Calculated properties

When the Nb2W3Mo4 (0001) surface (P-3m1) (16.6-Å-thick slab) is calculated with r2SCAN, the density of states within about 0.2 eV of the Fermi level is 0.601 states/eV per atom.
We ran BEEF-vdW on the TiAuZn2 (110) surface (F-43m) (11.0-Å-thick slab) and found that its density of states within about 0.2 eV of the Fermi level is 0.519 states/eV per atom.
When the MgYPd (10-10) surface (P-62m) (12.8-Å-thick slab) is calculated with r2SCAN+D3(BJ)-ATM, the density of states within about 0.2 eV of the Fermi level is 0.819 states/eV per atom.
When the TiCo2NiSi2 (100) surface (Pmn2_1) (5.4-Å-thick slab) is calculated with HSE06, the density of states within about 0.2 eV of the Fermi level is 0.407 states/eV per atom.
We ran HSE06 on ordered In0.8Ga0.2Te (Immm) (remark: doubtful) and found that its density of states within about 0.2 eV of the Fermi level is 0.399 states/eV per atom.
We ran r2SCAN on the (100) surface of LaCoSb2 (P4/nmm) (6.5 Å film) (remark: doubtful) and found that its density of states within about 0.2 eV of the Fermi level is 0.575 states/eV per atom and its spin polarisation near the Fermi level is -23.62 %.
When the Ti2Mo5 (0001) surface (R-3m) (12.7-Å-thick slab) is calculated with r2SCAN, the density of states within about 0.2 eV of the Fermi level is 0.862 states/eV per atom.
When the (100) surface of Rh2PtIn (I4/mmm) (6.0 Å film) is calculated with HSE06, the density of states within about 0.2 eV of the Fermi level is 0.660 states/eV per atom.
When the ThAsS (101) surface (P4/nmm) (7.2-Å-thick slab) is calculated with HSE06, the density of states within about 0.2 eV of the Fermi level is 0.317 states/eV per atom.
When the La2Zn6Ge3 (10-10) surface (P-62m) (19.7-Å-thick slab) is calculated with HSE06, the density of states within about 0.2 eV of the Fermi level is 0.194 states/eV per atom.
When the SrAu2AgZn2 (10-10) surface (P-3m1) (11.6-Å-thick slab) is calculated with r2SCAN+SOC (remark: doubtful), the density of states within about 0.2 eV of the Fermi level is 0.365 states/eV per atom.
When the (001) surface of Y3Cu4Si2 (C2/m) (23.0 Å film) is calculated with HSE06 (remark: doubtful: the cells may differ in a second way, such as a distortion that only some of them made, so their differences needn't come from the stated change), the density of states within about 0.2 eV of the Fermi level is 0.351 states/eV per atom.
When the (110) surface of tetragonal GeP (I4mm) (10.0 Å film) is calculated with PBEsol, the density of states within about 0.2 eV of the Fermi level is 0.370 states/eV per atom.
We ran r2SCAN+SOC on TaNb2Mo3 (Amm2) and found that its density of states within about 0.2 eV of the Fermi level is 0.647 states/eV per atom.
When the TiW2 (001) surface (I4/mmm) (9.5-Å-thick slab) is calculated with rev-vdW-DF2, the density of states within about 0.2 eV of the Fermi level is 1.613 states/eV per atom.
We ran PBEsol on the MoRh4Pt4 (110) surface (I4/mmm) (11.5-Å-thick slab) and found that its density of states within about 0.2 eV of the Fermi level is 1.052 states/eV per atom.
When the Co2Pd2Ni3 (11-20) surface (R3m) (3.9-Å-thick slab) is calculated with r2SCAN, the density of states within about 0.2 eV of the Fermi level is 0.779 states/eV per atom and the largest spin moment on one atom is 2.205 μB.
When the CoPdCuSn (11-20) surface (P3m1) (5.8-Å-thick slab) is calculated with HSE06, the density of states within about 0.2 eV of the Fermi level is 0.290 states/eV per atom, the spin polarisation near the Fermi level is 25.41 % and the largest spin moment on one atom is 2.014 μB.
We ran r2SCAN on the GaAl2C (10-10) surface (P6_3/mmc) (7.9-Å-thick slab) and found that its density of states within about 0.2 eV of the Fermi level is 0.102 states/eV per atom.
When the (110) surface of Nb2VMo (Fm-3m) (11.2 Å film) is calculated with BLYP, the density of states within about 0.2 eV of the Fermi level is 1.217 states/eV per atom.
We ran PBEsol on the Ti2NiAl3 (10-10) surface (P6_3/mmc) (4.4-Å-thick slab) and found that its density of states within about 0.2 eV of the Fermi level is 0.998 states/eV per atom, its spin polarisation near the Fermi level is 3.07 % and its largest spin moment on one atom is 0.559 μB.
We ran PBEsol on the (0001) surface of La3Co3Sb (P63/m) (4.2 Å film) and found that its density of states within about 0.2 eV of the Fermi level is 0.511 states/eV per atom and its largest spin moment on one atom is 0.000 μB.
When the Sr6MgAg (100) surface (I4/mmm) (8.6-Å-thick slab) is calculated with PBEsol, the density of states within about 0.2 eV of the Fermi level is 1.147 states/eV per atom.
We ran HSE06 on the Pd5Sn (010) surface (Cmmm) (11.4-Å-thick slab) and found that its density of states within about 0.2 eV of the Fermi level is 0.472 states/eV per atom.